{"compound": "anatase TiO2 with 1 Be for Ti and 2 Sb for Ti in 16 formula units", "system": "lowest arrangement found, stress-free, space group P1, the ideal anatase cell's axes a ≤ b", "method": "PBEsol on r²SCAN+rVV10 geometries", "remark": "not checked against measurements", "average a-axis dynamical effective charge of beryllium [e]": 2.46, "average Z*bb(Be) [e]": 2.12, "average dynamical effective charge of beryllium in the c direction [e]": 2.20, "average a-axis dynamical effective charge of oxygen [e]": -2.90, "average Z*bb(O) [e]": -2.87, "average dynamical effective charge of oxygen in the c direction [e]": -2.60}